Calculated properties

1. Cs3Gd(PO4)2 [P21]: r²SCAN elastic constant C11 64.2 GPa, elastic constant C12 31.7 GPa, elastic constant C13 27.6 GPa, elastic constant C22 62.1 GPa, elastic constant C23 27.6 GPa, elastic constant C33 58.6 GPa
2. SrPdPt2Si2 [P-3m1]: r²SCAN optical absorption per unit volume of a small spherical particle in water between 400 and 700 nm 27 μm²/μm³, optical absorption per unit volume of a small spherical particle in water between 700 and 1350 nm 2.6 μm²/μm³
3. Tl3MoCl7 [Cm, #8]: HSE max abs(m) in Mo atomic spheres 1.39 μB
4. Fr2K4Zn2O5 [C2/m, #12]: r2SCAN shifted to the HSE06 gap 589 nm refractive index for polarization 38° off the c-axis 1.81, index of refraction along b at a wavelength of 589 nm 1.88, n(589 nm) at 38° from the a axis 1.89
5. La6Sn2CN [Fm-3m, #225]: r²SCAN reflectivity at 450 nm 46 %, reflectivity at 550 nm 42 %, reflectivity at 633 nm 41 %, reflectivity at 650 nm 41 %
6. Ca3AgBi3 [C2/m, #12]: r2SCAN+rVV10 (ρλ)_max (worst transport axis) 335 ×10⁻¹⁶ Ω m²
7. ordered Mg0.5Hg0.5Te [P3m1, #156]: r2SCAN+rVV10 electron band mass 0.08 m0
8. HfTaB4 [Immm]: r²SCAN formation energy -0.88 eV per atom
9. Rb3Mg2Br2Cl5 [I4/mmm, #139]: r2SCAN+rVV10 Rb 4p electron count per atom (filled states) 6.0, normalized first moment of the occupied Rb 4p projected density of states about the VBM -8.64 eV, Br 4p electron count per atom (filled states) 5.8, normalized first moment of the occupied Br 4p projected density of states about the VBM -0.56 eV, Cl 3p electron count per atom (filled states) 5.8, normalized first moment of the occupied Cl 3p projected density of states about the VBM -1.65 eV
10. CsBSe3 [Cc, #9]: r2SCAN + SOC valence-band spin splitting 9 meV, spin-splitting energy ΔE (CB) 44 meV
11. TaNi2Ir [Amm2, #38]: r²SCAN formation energy -0.48 eV per atom
12. Ca3Pt2Ga2 [Pbcm, #57]: r²SCAN elastic constant C44 40.2 GPa, elastic constant C55 42.9 GPa, elastic constant C66 25.7 GPa